Computed values

the gas-phase dissociative electron attachment e⁻ + In(allyl) → In⁻ + allyl by ωB97M-V//ωB97X-D3(BJ) (remark: not checked against measurements; a structure keeps a stray imaginary mode; an atom's spin-orbit lowering may be too small) → E_th (thermochemical, 0 K) 1.64 eV
gas-phase ion-pair formation e⁻ + AsH2(SiMe3) → AsH2⁻ + SiMe3⁺ + e⁻ by CCSD(T)//ωB97X-D3(BJ) (remark: not checked against measurements) → E_th (thermochemical, 0 K) 7.96 eV
dissociative electron attachment to gas-phase SnCl producing Sn⁻ and Cl by r2SCAN-D4//ωB97X-D3(BJ) (remark: not checked against measurements) → E_th (thermochemical, 0 K) 2.60 eV
dissociative ionization of gaseous Ni(CO)3(N2) to Ni(CO)3⁺ + N2 + 2e⁻ by electron impact by PBE0-D3(BJ)//ωB97X-D3(BJ) (remark: not checked against measurements; the double hybrid and the other functionals disagree) → E_th (thermochemical, 0 K) 8.13 eV
the gas-phase dissociative ionization e⁻ + RuClBr3 → RuClBr2 + Br⁺ + 2 e⁻ by r2SCAN-D4//ωB97X-D3(BJ) (remark: not checked against measurements) → E_th (thermochemical, 0 K) 14.01 eV
gas-phase dissociative ionization e⁻ + nBuNH2 → nPr⁺ (rearranged) + CH2NH2 + 2 e⁻, parent molecule: butylamine by CCSD(T)//ωB97X-D3(BJ) → E_th (thermochemical, 0 K) 10.75 eV
dissociative electron capture by gaseous MgCl(NCO) to give Mg(NCO)⁻ and atomic chlorine by B2GP-PLYP-D3(BJ)//ωB97X-D3(BJ) (remark: not checked against measurements) → E_th (thermochemical, 0 K) 3.13 eV
the gas-phase dissociative ionization e⁻ + In(OAc) → In⁺ + OAc + 2 e⁻ by B2GP-PLYP-D3(BJ)//ωB97X-D3(BJ) (remark: not checked against measurements) → E_th (thermochemical, 0 K) 10.13 eV
gas-phase dissociative ionization e⁻ + SiHMeCl → SiHMe⁺ + Cl + 2 e⁻ by CCSD(T)//ωB97X-D3(BJ) (remark: not checked against measurements) → E_th (thermochemical, 0 K) 12.07 eV
dissociative ionization of gaseous SeI2 into SeI + I⁺ + 2 e⁻ by electron impact by PBE0-D3(BJ)//ωB97X-D3(BJ) (remark: not checked against measurements) → E_th (thermochemical, 0 K) 11.93 eV
gas-phase dissociative electron attachment e⁻ + Rh(dmae)2 → Rh(dmae) + dmae⁻, dmae: 2-dimethylaminoethoxo by ωB97M-V//ωB97X-D3(BJ) (remark: not checked against measurements; a ground state's spin is unsure; spin-contaminated) → E_th (thermochemical, 0 K) 3.06 eV
polar dissociation of an isolated TaCl3(OH) molecule to TaCl3⁺ and OH⁻ by electron impact by r2SCAN-D4//ωB97X-D3(BJ) (remark: not checked against measurements) → E_th (thermochemical, 0 K) 10.75 eV